DFT results

palladium silicide (Pd2Si) in No. 189, free-standing (10-10) nanofilm (thickness 0.56 nm), 7 atomic planes, Pd termination top and bottom, bulk-truncated d12(Pd–Si) = 0.34 Å, 300 K, I ∥ [0001] by r2SCAN (remark: not checked against measurements) → ballistic conductance per width (Fermi level shifted by -0.2 eV) 3.35 G₀/nm, ballistic conductance per width (Fermi level shifted by -0.1 eV) 3.25 G₀/nm, ballistic conductance per width (Fermi level shifted by +0.1 eV) 2.33 G₀/nm, ballistic conductance per width (Fermi level shifted by +0.2 eV) 2.25 G₀/nm
HCl adsorbed on fluorinated MgO(111), with 13.1 bridging F per nm², non-dissociative adsorption, θ = 1.09 nm⁻² by r2SCAN+rVV10 → net Bader charge on the adsorbate 0.00 e, vacuum level shift on adsorption 0.41 eV